MnTi2S6 (space group P-31m); DFT-r2SCAN; largest atomic moment: 2.95 μB; magnetisation: 0.00 T; lead of parallel spins over the best other order: -1 meV per magnetic atom
monoclinic silver zinc manganese oxide (Ag2ZnMnO4) (space group P2/m, #10); r2SCAN+U; largest atomic moment: 2.71 μB; magnetisation: 0.00 T; lead of parallel spins over the best other order: -3 meV per magnetic atom
tetragonal rubidium manganese fluoride (Rb3MnF7) (space group P4/mbm, #127); DFT-HSE06 (remark: the magnetic order is undecided); largest atomic moment: 2.51 μB; magnetisation: 0.18 T; lead of parallel spins over the best other order: 0.0 meV per magnetic atom
orthorhombic Ho4C2As (space group Cmcm, #63); DFT-r2SCAN (remark: 4f moments left out; the magnetic order is undecided); largest atomic moment: 0.10 μB; magnetisation: 0.08 T; size of the spin polarisation at Fermi level: 67 %
monoclinic calcium lanthanum ruthenium oxide (Ca2LaRuO6) (space group Pc, #7); DFT-r2SCAN; largest atomic moment: 1.60 μB; magnetisation: 0.00 T; lead of parallel spins over the best other order: -14 meV per magnetic atom
RaNi2F6 (space group P-31m); r2SCAN+U (remark: the magnetic order is undecided); largest atomic moment: 1.75 μB; magnetisation: 0.00 T; lead of parallel spins over the best other order: 0.0 meV per magnetic atom
tetragonal lithium iron fluoride (Li2FeF6) (space group P42/mnm, #136); DFT-r2SCAN; largest atomic moment: 3.16 μB; magnetisation: 0.00 T; lead of parallel spins over the best other order: -3 meV per magnetic atom
trigonal intermetallic TcFe5 (space group P-3m1, #164); DFT-r2SCAN; largest atomic moment: 2.83 μB; magnetisation: 0.00 T; size of the spin polarisation at Fermi level: 0.00 %; lead of parallel spins over the best other order: -24 meV per magnetic atom
hexagonal magnesium manganese oxide (Mg2Mn3O8) (space group P63mc, #186); r2SCAN+U; largest atomic moment: 2.61 μB; magnetisation: 0.79 T; lead of parallel spins over the best other order: 1 meV per magnetic atom
hexagonal TiVGeC (space group P63mc, #186); DFT-r2SCAN (remark: the magnetic order is undecided); largest atomic moment: 0.39 μB; magnetisation: 0.11 T; size of the spin polarisation at Fermi level: 1 %; lead of parallel spins over the best other order: 2 meV per magnetic atom
rhombohedral CoTe6O13 (space group R-3, #148); r2SCAN+U; largest atomic moment: 2.62 μB; magnetisation: 0.00 T; lead of parallel spins over the best other order: -3 meV per magnetic atom
monoclinic lithium titanium oxide (LiTi2O4) (space group C2/m, #12); DFT-r2SCAN; largest atomic moment: 0.23 μB; magnetisation: 0.00 T; lead of parallel spins over the best other order: -14 meV per magnetic atom